Computed values

| crystal | space group | case | theory | quadrupole coupling eQVzz/h of ²⁷Al [MHz] | net spin on the atom (in its Voronoi cell) [electrons] |
|---|---|---|---|---|---|
| wurtzite AlN | P63mc | Os on Al's site, charge 0, spin 1/2, about Cs symmetry, nucleus: Al with 4 N at 1.86 to 1.89 Å, 3.12 Å from the atom with the most spin, mean of 2 alike | PBEsol on HSE06 geometries | -2.17 | 0.014 |
| alpha-alumina | - | complex of Mg on the Al site and Zr on the Al site, charge +1, spin 1/2, about C1 symmetry, nucleus: Al with 6 O at 1.81 to 2.01 Å, 1.84 Å from the atom with the most spin | PBEsol on HSE06 geometries | -3.99 | -0.004 |